Task: estimate the ωB97M-V//ωB97X-D3(BJ) result for the gas-phase dissociative ionization e⁻ + GeCl3(OAc) → GeCl3⁺ + OAc + 2 e⁻ (remark: not checked against measurements).
Answer: thermodynamic threshold (T = 0 K) 12.28 eV

Q: What does r²SCAN-D4//ωB97X-D3(BJ) give for the electron-induced dipolar dissociation of gaseous WF<sub>5</sub>(NH<sub>2</sub>) into F⁻ and WF<sub>4</sub>(NH<sub>2</sub>)⁺ (remark: not checked against measurements)?
A: The thermodynamic threshold (T = 0 K) is 9.64 eV.

Q: What does B2GP-PLYP-D3(BJ)//ωB97X-D3(BJ) give for the gas-phase dissociative electron attachment e⁻ + HfCp(OH)3 → HfCp(OH)2⁻ + OH (remark: not checked against measurements)?
A: The thermodynamic threshold (T = 0 K) is 5.21 eV.

Q: What does PBE0-D3(BJ)//ωB97X-D3(BJ) give for the gas-phase dissociative electron attachment e⁻ + NbMe5 → NbMe4⁻ + CH3 (remark: not checked against measurements)?
A: The thermodynamic threshold (T = 0 K) is 1.17 eV.

Q: What does PBE0-D3(BJ)//ωB97X-D3(BJ) give for electron-impact dissociative attachment of TiH<sub>2</sub>F<sub>2</sub> gas forming TiHF<sub>2</sub> and H⁻ (remark: not checked against measurements)?
A: The thermodynamic threshold (T = 0 K) is 1.69 eV.

Task: estimate the ωB97M-V//ωB97X-D3(BJ) result for the gas-phase DEA channel GeH(NH<sub>2</sub>)<sub>3</sub> + e⁻ → GeH(NH<sub>2</sub>)<sub>2</sub>⁻ + NH<sub>2</sub> (remark: not checked against measurements).
Answer: thermodynamic threshold (T = 0 K) 2.25 eV

Q: What does CCSD(T)//ωB97X-D3(BJ) give for the gas-phase DEA channel SbCl<sub>2</sub>(SH) + e⁻ → SbCl<sub>2</sub>⁻ + SH (remark: not checked against measurements; a ground state's spin is unsure)?
A: The thermodynamic threshold (T = 0 K) is 0.68 eV.

Task: estimate the CCSD(T)//ωB97X-D3(BJ) result for the gas-phase ion-pair formation e⁻ + BCl2(O2CH) → BCl2⁺ + O2CH⁻ + e⁻ (remark: not checked against measurements).
Answer: thermodynamic threshold (T = 0 K) 9.48 eV

Q: What does r²SCAN-D4//ωB97X-D3(BJ) give for the gas-phase dissociative ionization e⁻ + AlCl2(dmp) → AlCl2 + dmp⁺ (rearranged) + 2 e⁻ (dmp: 3-dimethylaminopropyl) (remark: not checked against measurements)?
A: The thermodynamic threshold (T = 0 K) is 9.57 eV.

Task: estimate the CCSD(T)//ωB97X-D3(BJ) result for I-atom loss on electron ionization of gaseous SiClI (products: SiCl⁺ + I + 2 e⁻) (remark: not checked against measurements).
Answer: thermodynamic threshold (T = 0 K) 10.16 eV

Q: What does CCSD(T)//ωB97X-D3(BJ) give for the gas-phase ion-pair formation e⁻ + iPr-fmd → (CH3)2CHNCHN⁻ + iPr⁺ + e⁻ (parent molecule: the neutral radical of the N,N'-diisopropylformamidinato ligand) (remark: not checked against measurements)?
A: The thermodynamic threshold (T = 0 K) is 8.75 eV.

Task: estimate the PBE0-D3(BJ)//ωB97X-D3(BJ) result for the gas-phase dissociative ionization e⁻ + GaMePh → GaMe + Ph⁺ + 2 e⁻ (remark: not checked against measurements).
Answer: thermodynamic threshold (T = 0 K) 10.13 eV

Task: estimate the ωB97M-V//ωB97X-D3(BJ) result for F-atom loss on electron ionization of gaseous CHFClI (products: CHClI⁺ + F + 2 e⁻).
Answer: thermodynamic threshold (T = 0 K) 12.56 eV

Task: estimate the ωB97M-V//ωB97X-D3(BJ) result for the gas-phase dissociative ionization e⁻ + Zr(NHMe)4 → Zr(NHMe)3⁺ + NHMe + 2 e⁻ (remark: not checked against measurements).
Answer: thermodynamic threshold (T = 0 K) 9.29 eV

Task: estimate the PBE0-D3(BJ)//ωB97X-D3(BJ) result for the gas-phase ion-pair formation e⁻ + ScCl3(NHMe2) → ScCl3⁻ + HNMe2⁺ + e⁻ (remark: not checked against measurements).
Answer: thermodynamic threshold (T = 0 K) 7.97 eV

Task: estimate the PBE0-D3(BJ)//ωB97X-D3(BJ) result for the gas-phase dissociative electron attachment e⁻ + Si(NEt2) → Si + NEt2⁻ (remark: not checked against measurements).
Answer: thermodynamic threshold (T = 0 K) 3.23 eV

Q: What does B2GP-PLYP-D3(BJ)//ωB97X-D3(BJ) give for the electron-induced dipolar dissociation of gaseous V(O)H into H⁻ and VO⁺ (remark: not checked against measurements)?
A: The thermodynamic threshold (T = 0 K) is 9.10 eV.

Q: What does B2GP-PLYP-D3(BJ)//ωB97X-D3(BJ) give for the electron-induced dipolar dissociation of gaseous BHI<sub>2</sub> into I⁻ and BHI⁺ (remark: not checked against measurements)?
A: The thermodynamic threshold (T = 0 K) is 7.82 eV.

Task: estimate the ωB97M-V//ωB97X-D3(BJ) result for electron-impact dissociative attachment of GaHBr<sub>2</sub> gas forming GaHBr and Br⁻ (remark: not checked against measurements).
Answer: thermodynamic threshold (T = 0 K) 0.41 eV

Task: estimate the B2GP-PLYP-D3(BJ)//ωB97X-D3(BJ) result for the gas-phase dissociative electron attachment e⁻ + MoCl3(OEt) → MoCl2(OEt)⁻ + Cl (remark: not checked against measurements).
Answer: thermodynamic threshold (T = 0 K) 1.87 eV

Task: estimate the r²SCAN-D4//ωB97X-D3(BJ) result for the gas-phase dissociative electron attachment e⁻ + NHSiMe3 → SiMe3 + NH⁻ (parent molecule: trimethylsilylaminyl radical) (remark: not checked against measurements).
Answer: thermodynamic threshold (T = 0 K) 3.54 eV

Q: What does B2GP-PLYP-D3(BJ)//ωB97X-D3(BJ) give for the gas-phase dissociative ionization e⁻ + CF3COMe → CF3C(O)CH2 + H⁺ + 2 e⁻ (parent molecule: 1,1,1-trifluoroacetone) (remark: this method's mean absolute error is over its lab check's limit)?
A: The thermodynamic threshold (T = 0 K) is 17.62 eV.

Q: What does CCSD(T)//ωB97X-D3(BJ) give for the gas-phase ion-pair formation e⁻ + SeCl(OiPr) → Se(OiPr)⁺ + Cl⁻ + e⁻ (remark: not checked against measurements)?
A: The thermodynamic threshold (T = 0 K) is 7.51 eV.

Q: What does PBE0-D3(BJ)//ωB97X-D3(BJ) give for the gas-phase dissociative electron attachment e⁻ + SiH3(OPh) → SiH3 + OPh⁻ (remark: not checked against measurements)?
A: The thermodynamic threshold (T = 0 K) is 1.55 eV.

Task: estimate the r²SCAN-D4//ωB97X-D3(BJ) result for the gas-phase DEA channel IrH(CO)<sub>3</sub> + e⁻ → IrH(CO)<sub>2</sub>⁻ + CO (remark: not checked against measurements).
Answer: thermodynamic threshold (T = 0 K) 0.32 eV

Q: What does PBE0-D3(BJ)//ωB97X-D3(BJ) give for the gas-phase dissociative electron attachment e⁻ + Sb(OH) → Sb + OH⁻ (remark: not checked against measurements)?
A: The thermodynamic threshold (T = 0 K) is 1.42 eV.

Task: estimate the PBE0-D3(BJ)//ωB97X-D3(BJ) result for the process CH<sub>3</sub>CHF(g) + e⁻ → C<sub>2</sub>H<sub>3</sub>F(g) + H⁺(g) + 2e⁻ (parent molecule: 1-fluoroethyl radical) (remark: not checked against measurements).
Answer: thermodynamic threshold (T = 0 K) 15.29 eV

Task: estimate the PBE0-D3(BJ)//ωB97X-D3(BJ) result for the gas-phase dissociative electron attachment e⁻ + HfCp(OH)2 → Hf(OH)2⁻ + Cp (remark: not checked against measurements).
Answer: thermodynamic threshold (T = 0 K) 4.06 eV

Q: What does B2GP-PLYP-D3(BJ)//ωB97X-D3(BJ) give for the gas-phase dissociative ionization e⁻ + ZrCl4(C2H4) → ZrCl3(C2H4)⁺ + Cl + 2 e⁻ (remark: not checked against measurements)?
A: The thermodynamic threshold (T = 0 K) is 11.19 eV.

Task: estimate the ωB97M-V//ωB97X-D3(BJ) result for the gas-phase dissociative ionization e⁻ + AlMe(NCO) → AlMe + NCO⁺ + 2 e⁻ (remark: not checked against measurements).
Answer: thermodynamic threshold (T = 0 K) 15.28 eV

Task: estimate the r²SCAN-D4//ωB97X-D3(BJ) result for the gas-phase dissociative ionization e⁻ + Al(allyl)2 → Al(allyl) + allyl⁺ + 2 e⁻ (remark: not checked against measurements).
Answer: thermodynamic threshold (T = 0 K) 9.57 eV

Q: What does r²SCAN-D4//ωB97X-D3(BJ) give for electron-impact dissociative attachment of MoOBr gas forming MoO and Br⁻ (remark: not checked against measurements)?
A: The thermodynamic threshold (T = 0 K) is 0.79 eV.